DFT results

With DFT-r2SCAN, we obtain for Mn3CoSi4 in R3 (-3% uniaxial strain along [0001]) a DOS near E_F (about ±0.2 eV) of 0.439 states/eV per atom, a spin polarisation of the electronic states near the Fermi level of -48.97 % and a largest local spin magnetic moment μ_spin of 2.305 Bohr magnetons.

With r²SCANh, we obtain for AlSc2N3 in Immm, orthorhombic (ε_biax = +3% in the (001) plane, all other strains zero) a calculated bandgap energy of 1.63 eV.

With r²SCAN+rVV10, we obtain for Tl4Ga4SSe7 in Pm (+3% biaxial strain in the (001) plane) a volume of 27.9 A^3/atom.

With DFT-PBEsol, we obtain for germanium nitride in I-43d, cubic a calculated smallest direct gap of 1.637 eV.

With DFT-r2SCAN, we obtain for Ru2SrBaO6 in Imm2, orthorhombic a net magnetization of 0.40 Bohr magnetons per atom.

Calculations on GaInNAs in R3m, rhombohedral with PET-OMat-S (machine-learned potential) yield an enthalpy of formation of -0.10 eV atom⁻¹.

Calculations on ordered Sn0.0625Ge0.0625Si0.875 in P-42m, tetragonal with DFT-PBE yield a volume of 21.4 A^3/atom.

Calculations on dimolybdenum nitride in R-3m, rhombohedral (ε_biax = -2.25% in the (0001) plane, all other strains zero) with DFT-PBE yield a mean nearest-neighbour distance of 2.125 Å, a d_min(N–first shell) of 2.125 Å and a largest N–ligand distance in the first coordination shell of 2.125 Å.

With DFT-PBE, we obtain for AlInBN3 in P3m1, trigonal (at the lattice parameters of GaAlBN3) a mean nearest-neighbour distance of 1.708 Å and an avg. NN distance at the In site (4 neighbors) of 2.013 Å.

Calculations on Ru2ScLaO6 in R3, rhombohedral with MACE-MPA-0 (machine-learned potential) yield a C44 of 47.45 GPa, a Poisson's ratio (Voigt–Reuss–Hill average) of 0.395, a polycrystalline longitudinal sound velocity of 5.405 km s⁻¹, a speed of sound (shear waves, polycrystal) of 2.250 km s⁻¹ and an elastic Debye temperature θ_D of 327.7 K.

Calculations on Al3Ti4C6 in P63/mmc, hexagonal with MACE-MPA-0 (machine-learned potential) yield a G_Hill of 139.4 GPa, a Hill-averaged Young's modulus of 346.9 GPa, a C11 of 435.5 GPa, a C12 of 163.9 GPa, a C13 of 122.3 GPa and a C33 of 365.3 GPa.

Calculations on wurtzite CdO in P63mc with DFT-r2SCAN yield a calculated bandgap energy of 0.16 eV. When CdO (Fm-3m) is measured, the optical gap is 2.5 eV (direct).

Calculations on PZT 50/50 in Imm2, orthorhombic (sheared by +2.25% between the [001] and [010] axes) with HSE03 yield a calculated bandgap energy of 3.59 eV.

Calculations on B2 Mo0.5W0.5 with PET-OMat-S (machine-learned potential) yield an enthalpy of formation of -0.01 eV atom⁻¹.

Calculations on AlInMgO4 in R3m, rhombohedral (+0.5% axial strain in the [0001] direction) with DFT-PBEsol yield a unit-cell parameter a of 3.280 Å, a unit cell dimension c of 25.30 Å, a calculated density of 4.863 g cm⁻³, a mean nearest-neighbour distance of 1.947 Å, a d_min(O–first shell) of 1.865 Å and a largest O–ligand distance in the first coordination shell of 2.181 Å.

With DFT-PBEsol, we obtain for TiHfPb2O6 in Pmm2, orthorhombic (under biaxial strain of -1% in the (100) plane) a strain energy E_s of 2.321 meV per atom and a mean in-plane stress (negative in compression) of -2.559 GPa.